1. CF3C(O)O adsorbate on Ru(0001): rev-vdW-DF2 d_min(O–Ru), adsorbate O to surface Ru 2.11 Å, intra-adsorbate O–C bond length 1.26 Å, d_C–C of the adsorbed species 1.55 Å, maximum C–F bond distance in the adsorbate 1.36 Å